ordered Hf0.5Zr0.5O2 in #7, Al on the Zr site paired with La on the Zr site (Al_{Zr}–La_{Zr}), polar orthorhombic phase, Hf and Zr in alternate (001) planes, charge -1, spin 1/2, about C1 symmetry, nucleus: Zr with 7 O at 2.06 to 2.22 Å, 2.15 Å from the atom with the most spin by r2SCAN on HSE06 geometries (remark: this charge is never the stable one; the isotropic part lacks core polarization; in a test radical the isotropic part was over 25% off the all-electron value) → axial hyperfine parameter b of ⁹¹Zr (defined by A∥ = a + 2b) 0.20 MHz
monoclinic ZrO2 in #14, Cl on the O site paired with N on the O site (Cl_{O}–N_{O}), charge +3, spin 1/2, on the O site with 3 Zr at a mean 2.09 Å and the O site with 3 Zr at a mean 2.09 Å, about C1 symmetry, nucleus: Zr with 7 O at 2.03 to 2.28 Å, 3.1 Å from the atom with the most spin by r2SCAN on HSE06 geometries (remark: the isotropic part lacks core polarization; in a test radical the isotropic part was over 25% off the all-electron value) → axial hyperfine parameter b of ⁹¹Zr (defined by A∥ = a + 2b) -2.99 MHz
zircon (ZrSiO4), La on the Zr site paired with N on the O site (La_{Zr}–N_{O}), charge +1, spin 1/2, about C1 symmetry, nucleus: Zr with 7 O at 2.04 to 2.50 Å and 1 N at 2.26 Å, 2.26 Å from the atom with the most spin by HSE06 (remark: a lower, rearranged state exists; the isotropic part lacks core polarization) → axial hyperfine parameter b of ⁹¹Zr (defined by A∥ = a + 2b) -2.53 MHz
cubic Y2O3 in #206, F on the O site paired with Zr on the Y site (F_{O}–Zr_{Y}), charge +1, spin 1/2, on the Y site with 6 O at a mean 2.28 Å, about C1 symmetry, nucleus: Zr with 5 O at 2.06 to 2.25 Å, part of the defect and with the most spin by DD-PBE0 on HSE06 geometries (remark: hardly checked against measurements for such a metal; the orbital term is left out, and may be large; the isotropic part lacks core polarization) → axial hyperfine parameter b of ⁹¹Zr (defined by A∥ = a + 2b) -8.10 MHz
monoclinic HfO2 in #14, Sc on the Hf site paired with Zr on the Hf site (Sc_{Hf}–Zr_{Hf}), charge +1, spin 1, about C1 symmetry, nucleus: Zr with 7 O at 2.04 to 2.28 Å, part of the defect, 4.53 Å from the atom with the most spin by r2SCAN on HSE06 geometries (remark: the isotropic part lacks core polarization; in a test radical the isotropic part was over 25% off the all-electron value) → axial hyperfine parameter b of ⁹¹Zr (defined by A∥ = a + 2b) -0.14 MHz